formula & system & functional & remark & result \\
\hline
amorphous SiO2 with 4.1 OH per nm² & reaction [C4H10O2Si]H* + Ru(EtCp)2 → [C4H10O2Si]Ru(EtCp)* + EtCpH (Ru(EtCp)2 = bis(ethylcyclopentadienyl)ruthenium) at a full inhibitor layer of butyltrihydroxysilane (bound by Si(nBu)(OH)3 + H* → SiC4H11O2* + H2O; 2.8 per nm²), 1.45 nm² cell & HSE06-D3(BJ)//r2SCAN+rVV10 & not checked against measurements; one patch of a glass that a learned potential made; the slab has a lower form & transition-state level, with the zero of energy at the separated reactants 1.29 eV; activation barrier from the adsorbed state 2.17 eV; E(adsorbed products) − E(separated reactants) 0.49 eV; ΔE, separated reactants → separated products 1.89 eV \\
bare Ru(0001) & reaction Ru(PhEt)(Et-chd) → Ru(PhEt)* + Et-chd* (Ru(PhEt)(Et-chd) = (1-ethyl-1,4-cyclohexadiene)(ethylbenzene)ruthenium) at a full inhibitor layer of aniline (bound by aniline → C6H6N* + ½ H2; 1.9 per nm²), 1.57 nm² cell & r2SCAN+rVV10 & not checked against measurements; an unconfirmed saddle; the inhibitors move aside, over an unknown barrier & transition-state level, with the zero of energy at the separated reactants 1.23 eV; activation barrier from the adsorbed state 2.39 eV; inhibitor-induced shift in transition-state energy (inhibited minus uninhibited surface, each at its best site) 3.34 eV \\